Crystal, Case, Method, Remark, Result
surface reaction cyclo[CH(O)CHCH2CH2CHCH](ads) → chd(ads) + O(ads) on Rh(211), "chd: 1,3-cyclohexadiene", harmonic transition-state theory on RPBE//rev-vdW-DF2, -, "log10 of the forward rate constant in s⁻¹ (200 °C) 7.3; log10 of the forward rate constant in s⁻¹ (300 °C) 8.3; log10 of the forward rate constant in s⁻¹ (400 °C) 9.0; log10 of the backward rate constant in s⁻¹ (300 °C, per site at unit coverages) -6.8"
amorphous InGaZnO4, "In atom (with a share of the trapped electrons; neighbours O at 2.09, 2.18, 2.28 and 2.44 Å; nearest metal Zn at 2.54 Å; 4.86 Å from the defect) at an O vacancy holding one H (charge -1; as H on metal; the missing O was bonded to 1 Ga and 3 Zn; nearest metals Zn at 1.8 Å, Zn at 1.9 Å, Zn at 2.0 Å, Ga at 3.0 Å and In at 3.3 Å)", LAK on r²SCAN geometries, "such values missed their lab check, which had only other elements; a learned potential made the glass; it may ionize in a larger cell; metals trap two of the electrons, and in HSE06 such forms are almost never as stable as charge +1", quadrupole coupling C_Q of ¹¹⁵In -304 MHz; field-gradient asymmetry η 0.78